Computed values

## monoclinic Hf0.5Zr0.5O2, space group P21/c, doped with aluminum (18.8% of cation sites) and containing 4.69% compensating oxygen vacancies, relaxed lattice parameters and positions (zero stress), one Hf13Zr13Al6O61 SQS, no configurational averaging
HSE06 results
remark: not checked against measurements
average high-frequency dielectric constant ε∞: 4.14

## interstitial fluorine impurity at the (131) twin interface in C54 TiSi2, 1.37 nm⁻² solute, setting a < b < c
PBEsol + Landauer transport results
remark: the same calculation in r2SCAN missed its lab check on pure metals' clean boundaries; may not be converged
change in specific resistance relative to the clean grain boundary: -0.050 fΩ m²
RA product: 1.87 fΩ m²
R̄: 53.8 %
ballistic Landauer conductance per unit area: 0.2882 ×10¹⁵ S/m²

## atomic boron adsorbed on Si-terminated NiSi2(111)
rev-vdW-DF2 results
nearest-neighbour B_ads–Ni_surf distance: 2.06 Å
nearest-neighbour B_ads–Si_surf distance: 2.07 Å

## gas-phase silylation Ni(acac)2 + Si2H6 → Ni(SiH3)(acac) + SiH3OC(CH3)(CHC(CH3)(O)), acac: acetylacetonate
transition-state theory with Eckart tunneling on ωB97M-V//ωB97X-D3(BJ) results
remark: not checked against measurements; a ground state's spin is unsure
log10 k at 100 °C (high-pressure limit, k in cm³ molecule⁻¹ s⁻¹): -27.7
log10 k at 200 °C (high-pressure limit, k in cm³ molecule⁻¹ s⁻¹): -25.2
log10 k at 300 °C (high-pressure limit, k in cm³ molecule⁻¹ s⁻¹): -23.5
log10 k at 400 °C (high-pressure limit, k in cm³ molecule⁻¹ s⁻¹): -22.3

## clean (110) facet of W, reaction ethanedithiol → S* + C2H4* + S* + H* + H* (in which further bonds part too; ethanedithiol = 1,2-ethanedithiol), in-plane cell area 1.13 nm²
optB88-vdW//r²SCAN+rVV10 results
remark: r2SCAN+rVV10 missed its lab check on barriers; other bonds change too; the saddle covers only part of the step; the saddle may be that of another motion
ETS − EIS, with the adsorbed state as initial state (IS): 0.31 eV
apparent barrier (transition state vs. separated reactants): -2.23 eV

## a rearranged form of bare monoclinic HfO2(001), after replacing 5.7 O per nm² by S, 1.05 nm² cell
r²SCAN+rVV10 results
remark: a rebuilt layer, which a real surface needn't reach
ΔV_vac relative to the unmodified surface, referenced to the bulk-like potential in the slab interior: 0.88 eV

## (2×2) oxygen-covered Ru(0001) surface (¼ ML in threefold hcp sites), reaction SiMe3(NMe2) → SiMe3* + NMe2* (SiMe3(NMe2) = (dimethylamino)trimethylsilane), 1.01 nm² surface unit cell, gas-phase pressure of 10 Pa
transition-state theory on optB88-vdW//r²SCAN+rVV10 results
remark: r2SCAN+rVV10 missed its lab check on sticking probabilities; a higher saddle may lie on the way; with estimated vibrations
log k (base 10, k in s⁻¹) for the surface reaction from the adsorbed state at 250 °C: 5.1

## uncovered (110) face of molybdenum, surface Mo atom (bonded to H and 10 Mo, and to C and In of the adsorbate; 0.3 Å above the adsorbate-free surface's top heavy atom) beside the adsorbed product of the step InMe3 → InMe2* + Me*, 0.89 nm⁻² coverage
r²SCAN on r²SCAN+rVV10 geometries results
remark: the product may have lower forms
Bader charge on Mo in the ground state: 0.29 e
Q_Bader of Mo (final state, incl. core-hole charge): -0.16 e

## gaseous TeHPh, name: hydrido(phenyl)tellurium
ωB97M-V//ωB97X-D3(BJ) results
remark: the ion is at best metastable
Te(5p) character of the attached electron's orbital at the anion's equilibrium geometry: 50 %
C(2p) character of the attached electron's orbital at the anion's equilibrium geometry: 22 %
C(2s) character of the attached electron's orbital at the anion's equilibrium geometry: 10 %
H(1s) character of the attached electron's orbital at the anion's equilibrium geometry: 8 %
contribution from outside the free atoms' occupied shells to the extra electron's orbital in the optimised anion: 9 %
RMS orbital radius of the additional electron in the relaxed negative ion: 2.3 Å

## gas-phase ion-pair formation e⁻ + Si(vinyl)F → Si(vinyl)⁺ + F⁻ + e⁻
B2GP-PLYP-D3(BJ)//ωB97X-D3(BJ) results
remark: not checked against measurements
thermodynamic energy threshold E_thr at 0 K: 9.64 eV

## amorphous In-Ga-Zn oxide (In:Ga:Zn = 1:2:1), O atom (bonded to 2 In, 1 Ga and 1 Zn; 3.28 Å from the defect) at an O vacancy (charge 0; the missing O was bonded to 1 In and 2 Ga; nearest metals Ga at 1.4 Å, In at 1.7 Å, Ga at 2.9 Å, Zn at 3.3 Å and Ga at 3.4 Å)
r²SCAN results
remark: such values missed their lab check; a learned potential made the glass
nuclear quadrupole coupling constant C_Q of ¹⁷O: -2.17 MHz
electric-field-gradient (EFG) asymmetry η: 0.81

## gas-phase reaction In(mmp) → In + mmp, mmp: 1-methoxy-2-methyl-2-propoxo
ωB97M-V//PBE0-D3(BJ) results
remark: not checked against measurements; spin-orbit coupling is treated only roughly
bond dissociation enthalpy at 298 K: 364.3 kJ mol⁻¹
reaction Gibbs free energy at 298 K and 1 bar: 326 kJ mol⁻¹
reaction Gibbs free energy at 500 K and 1 bar: 298 kJ mol⁻¹
reaction Gibbs free energy at 700 K and 1 bar: 270 kJ mol⁻¹

## Mg_Zn near the a-Al2O3/a-InGaZn4O7 interface, 2.4 Å from interface 1 on the amorphous InGaZn4O7 side
HISS results
remark: one site in one model; shallow levels aren't counted
stable charge q between the valence and conduction band edges of a-InGaZn4O7: 0.00 e

## bare RuAl(110) surface, surface Ru atom (bonded to 6 Al and 4 Ru, and to 2 Cl of the adsorbate; 0.2 Å above the adsorbate-free surface's top heavy atom) beside reacted WCl6 (split into Cl4W (on Al and Ru) and 2 × Cl (on Al and Ru)), 1.00 nm⁻² coverage
RPBE ΔSCF on r²SCAN+rVV10 geometries results
remark: its lab check passed, but had no case like this; other products may be lower
Ru 3d5/2 binding energy shift relative to the substrate peak: 0.19 eV

## Si-terminated bare CoSi2(111) surface (outermost trilayer Si-Co-Si), Cl atom (bonded to Ti, and to Si of the surface; one of 2 alike) of intact adsorbed TiCl4, 0.91 nm⁻² coverage
RPBE ΔSCF on r²SCAN+rVV10 geometries results
remark: not checked against measurements; at best metastable, as a reacted form is lower
Cl 2p3/2 CLS vs. Ti-bonded Cl in gas-phase TiCl4 (WF of the adsorbate-free surface added): -2.09 eV

## amorphous Ga2O3, Ga atom (bonded to 4 O at 1.82 to 1.88 Å) (the 2nd highest in coupling of 3 such), defect-free, quenched sample 4
HSE06 on r²SCAN geometries results
remark: such values missed their lab check; a learned potential made the glass
nuclear quadrupole coupling constant C_Q of ⁷¹Ga: -12.9 MHz

## lone palladium atom on a free-standing one-layer 1H-WSe2 membrane with a top-side Se vacancy dimer
RPBE on r²SCAN+rVV10 geometries results
remark: the same calculation in r2SCAN+rVV10 missed its lab check
−ΔE_ads at the most stable site, relative to the free atom: 3.34 eV
saddle-point energy for passing through, measured from the free-atom limit: 1.06 eV
energy of the lowest-energy site referenced to the adatom on the pristine sheet: -2.18 eV
energy difference between the penetration transition state and an adatom on the pristine sheet, positive if the transition state is higher: 2.22 eV

## α-quartz SiO2 (P3221), F on O's site next to P on Si's site, charge 0, C1 symmetry, local vibrational mode: the highest of 3, mostly of atoms other than the defect's P and F, in a phonon gap
r²SCAN results
remark: its lab check passed, but had no case like this
mode frequency (harmonic): 960 1/cm

## (Ga, Ta) co-doped anatase TiO2 (2 Ga_Ti + 2 Ta_Ti in 8 f.u.), minimum-energy configuration among those examined, no residual stress, sp. gr. C2/m
r²SCAN+rVV10 results
remark: not checked against measurements
CN_eff(Ga): 5.9
maximum displacement d_max of Ga from its ideal site: 0.03 Å
average Ta bond length: 1.971 Å
minimum bond length around Ta: 1.917 Å
CN_eff(Ta): 5.9
maximum displacement d_max of Ta from its ideal site: 0.06 Å

## aqueous Si(OH)2-O in the ring Si(OH)2O(SiH2O), before any attack on the bond shown by the dash
ωB97M-V/SMD//B3LYP-D4 results
WBI of the Si–O bond to the leaving group: 0.67
intrinsic atomic orbital (IAO) charge on the Si center: 1.96 e
intrinsic atomic orbital (IAO) charge of the departing oxygen: -1.05 e
orbital energy of the HOMO: -11.445 eV
lowest unoccupied molecular orbital (LUMO) energy (state may be diffuse): 0.662 eV

## Cu(111) under a methylated silica monolayer that faces it with 2 metal-bound oxygens and 2 hydroxyl groups per Si8O12 cell, as a model for low-κ dielectrics
r²SCAN+rVV10 results
remark: not checked against measurements; an idealized interface
energy gained as the hydroxylated monolayer bonds to the metal and releases H2 (positive if favorable): 0.319 J/m²

## aluminium nitride (No. 186), B4 structure, stretched in the [2-1-10] direction, other stresses relaxed to a constant 2 GPa hydrostatic tension, stress and strain as increments from the hydrostatic state
r²SCAN results
min. phonon freq. (17.5% tensile strain, small-supercell q-points, excl. Γ acoustic modes, imaginary if < 0): 5.05 THz

## indium monoarsenide (No. 186), extrinsic stacking fault (ESF) on (0001)
r²SCAN results
remark: not checked against measurements
fault energy per unit area: -44.7 mJ/m²
unrelaxed fault energy: -43.8 mJ/m²

## inward diffusion of H at the Ni-terminated δ-Ni2Si(100) surface, axes b < a < c, 1.9 H atoms/nm², from its most stable site up to 2.15 Å deep to that 2.15 to 4.3 Å deep
RPBE on rescaled rev-vdW-DF2 geometries results
remark: not checked against measurements
overall electronic energy barrier (w/o ZPVE): 0.54 eV